First-principles data

r2SCAN+rVV10 gives wurtzite Al0.75Sc0.25N with 2.08% Zn and 2.08% Hf on the cation sublattice (σ = 0, single SQS configuration, Al34Sc12HfZnN48) a mean Bader charge of Al of 2.50 e.

r2SCAN+rVV10 gives rock-salt AlN co-doped with 12.5 at.% Be and 12.5 at.% Ge (cation basis) (σ = 0, single SQS configuration, Al36Be6Ge6N48) a mean Bader charge of Al of 2.54 e, a mean Bader charge of Ge of 2.21 e, a mean Bader charge of Be of 1.75 e and a mean Bader charge of N of -2.40 e.

r2SCAN+rVV10 predicts that cubic zinc-blende AlN with 4.17% of the cations substituted by B and 4.17% by Gd (σ = 0, single SQS configuration, Al44B2Gd2N48) has a mean Bader charge of Al of 2.49 e, a mean Bader charge of Gd of 1.84 e, a mean Bader charge of B of 2.15 e and a mean Bader charge of N of -2.45 e.

r2SCAN+rVV10 gives layered hexagonal (held flat) AlN with Zn on 16.7% of the cation sites and Ge on 16.7% of the cation sites (stress-free, one quasi-random Al32Zn8Ge8N48 cell) a mean Bader charge of Al of 2.52 e, a mean Bader charge of Zn of 1.16 e, a mean Bader charge of Ge of 2.13 e and a mean Bader charge of N of -2.23 e.

r2SCAN+rVV10 gives planar-constrained layered-hexagonal AlN:P (P on 4.17% of anion sites) (Al48P2N46 cell at its equilibrium lattice parameters) a mean Bader charge of Al of 2.52 e, a mean Bader charge of N of -2.52 e and a mean Bader charge of P of -2.48 e.

r2SCAN+rVV10 gives cubic zinc-blende Al0.75Sc0.25N with 4.17% of the cations substituted by Mg and 4.17% by Hf (σ = 0, single SQS configuration, Al32Sc12Hf2Mg2N48) a mean Bader charge of Al of 2.48 e, a mean Bader charge of Sc of 1.86 e, a mean Bader charge of Mg of 1.69 e, a mean Bader charge of Hf of 2.30 e and a mean Bader charge of N of -2.29 e.

r2SCAN+rVV10 gives layered hexagonal AlN alloyed with Mg and Ti (16.7% and 16.7% of the cation sublattice, respectively), flat layers imposed (on a wurtzite-phase (0001) template at +2% epitaxial strain, single quasirandom Al32Mg8Ti8N48 supercell) a mean Bader charge of Al of 2.52 e, a mean Bader charge of Mg of 1.70 e, a mean Bader charge of Ti of 2.04 e and a mean Bader charge of N of -2.31 e.

r2SCAN+rVV10 gives zinc-blende-type AlN alloyed with Sb at a cation fraction of 4.17% (σ = 0, single SQS configuration, Al46Sb2N48) a mean Bader charge of Al of 2.49 e, a mean Bader charge of Sb of 1.41 e and a mean Bader charge of N of -2.45 e.